Simulation summary

Within r²SCAN+U, MgV₂O₃ (Immm, no. 71) is found to have a ΔEf of -2.43 eV/atom.

Within r²SCAN, NbInSn (Fddd, no. 70) is found to have a volumetric mass density of 7.71 g/cm³, an energy relative to competing phases of 83 meV atom⁻¹, an energy of cohesion of 4.08 eV/atom and a DOS at EF of 0.43 per eV per atom.

Fe₂AlVO₆ (P1, no. 1) was studied in r²SCAN+U (remark: the magnetic order is undecided), where its net magnetization equals 0.00 μB/atom.

Ti2GeWN6 (P21/m) was studied in r²SCAN, where its atomic volume equals 12.3 Å³ per atom.

Within r²SCAN, ScW₄B (Cmcm, no. 63) is found to have a ΔEf of -0.11 eV/atom.

Au₂GaSi₂ (C2/m, no. 12) was studied in r²SCAN, where its ΔEf equals -0.08 eV/atom.

Within r²SCAN, K3DyF6 (P21/c) is found to have a ΔEf of -3.59 eV/atom.

Ca3Cu8O11 (Ama2) was studied in r²SCAN+U+rVV10, where its volumetric mass density equals 5.31 g/cm³ and its energy relative to competing phases equals 76 meV atom⁻¹.

Within r²SCAN, MnAlSi₂ (Cmcm, no. 63) is found to have a ΔEf of -0.07 eV/atom.

Cu₂RhO₂F (Pnma, no. 62) was studied in r²SCAN, where its net magnetization equals 0.00 μB/atom.

PON (C2, no. 5) was studied in r²SCAN, where its ion-clamped dielectric constant (r²SCAN) equals 3.93.

Within HSE, CsBeVS₃ (Cmcm, no. 63) is found to have a calculated direct gap Eg^dir of 2.07 eV and a volumetric mass density of 3.61 g/cm³.